Computed values

WC predicts that Ir3MnV2 (space group P4/mmm) has a density of states N(E) averaged over approximately E_F ± 0.4 eV of 1.221 states/eV per atom, a spin polarization around the Fermi energy of -23.28 % and a maximum atom-resolved spin moment of 3.324 μ_B.

PET-OMat-S (machine-learned potential) gives SnGe4C (space group I-4m2) (remark: without LO-TO splitting) an ω_max(Γ) of 459 cm⁻¹.

LAK gives InB4P4Sb (space group I-4) (remark: doubtful: it includes the strain energy of another functional's geometry) a ΔH_f of -0.10 eV atom⁻¹.

LDA gives MgBa2TeO6 (space group Fm-3m) a calculated bandgap energy of 2.39 eV.